Calculated properties

tetragonal Ga2AgMo in P4/mmm, tetragonal was studied in DFT-PBEsol (remark: doubtful), where its average Fermi velocity equals 4.273 10⁵ m/s. Within PBEsol+DMFT, tetragonal Ag4PtPd4 in I4/mmm, tetragonal (+2% uniaxial strain along [001], other dimensions held) is found to have a largest lasting magnetic moment of any d shell in the paramagnetic regime of 0.038 Bohr magnetons, a largest instantaneous d-electron local moment of 0.643 Bohr magnetons and a quasiparticle mass renormalisation of 1.046. Within DFT-r2SCAN, orthorhombic Ni2TaTiSi2 in Amm2, orthorhombic is found to have an electronic density of states near the Fermi level (within about 0.2 eV) of 0.557 states/eV per atom. hexagonal Zn6CuPd2 in P-62m, hexagonal was studied in MACE-MPA-0 (machine-learned potential), where its VRH shear modulus G equals 25.96 GPa, its E_VRH equals 71.55 GPa, its C11 equals 157.0 GPa, its C12 equals 97.27 GPa, its C13 equals 61.47 GPa and its C33 equals 137.6 GPa. ScZr2ZnCu2Al3 in Amm2 was studied in HSEsol, where its calculated electronic band gap equals 0.00 eV. ZrTiPt2Si2 in P-4m2 (-0.8% biaxial strain in the (100) plane) was studied in DFT-HSE06, where its calculated electronic band gap equals 1.71 eV. trigonal Co4S3OCl4 in P3m1, trigonal (on the lattice of Ir4S3OCl4) was studied in r2SCAN+rVV10, where its highest spin magnetic moment among all atomic sites equals 2.023 Bohr magnetons. rhombohedral AlZn3Cd2 in R-3m, rhombohedral was studied in DFT-HSE06, where its heat of formation equals 0.09 eV atom⁻¹.